First-principles data

At the r²SCAN level, the (001) surface of Fe₅B₂S (space group I4/mcm, No. 140) shows a surface energy of 0.8 J/m2.
At the GGA-PBEsol level, the (001) surface of Zr₁₂Co₄C₁₁N (space group Pmmm, No. 47) shows a surface energy of 2.1 J/m2.
At the r2SCAN+U level, the (213̄0) surface of Mg₂Fe₃SbO₉ (space group P6₃/mcm, No. 193) shows a surface energy of 1.3 J/m2.
At the r²SCAN level, the (011̄2) surface of lanthanum oxide (space group R3̄c, No. 167) shows a surface energy of 0.8 J/m2.
According to r²SCAN, the (201) surface of NaIn3 (space group Pnma) (remark: perhaps lowered by a distortion) has a surface energy of 0.4 J/m2.
At the r²SCAN level, the (001) surface of orthorhombic dimanganese boride (space group Fddd, No. 70) shows a surface energy of 2.8 J/m2.
According to r²SCAN, the (202̄1) surface of ReB2-type manganese diboride has a surface energy of 2.7 J/m2.
At the r²SCAN level, the (10-14) surface of Ti4Mo2Fe7 (space group R-3m) shows a surface energy of 2.6 J/m2.
According to r²SCAN, the (211) surface of ScPtZn₂ (space group Fm3̄m, No. 225) has a surface energy of 1.5 J/m2.
According to r²SCAN, the (101̄2) surface of LiLaGe (space group P6₃mc, No. 186) has a surface energy of 0.9 J/m2.
At the r²SCAN level, the (110) surface of Lu₂Ni₉Al (space group Cmmm, No. 65) shows a surface energy of 2.1 J/m2.
At the r2SCAN+U level, the (010) surface of NaFe₄In₂SbO₁₂ (space group Pmna, No. 53) shows a surface energy of 1.2 J/m2.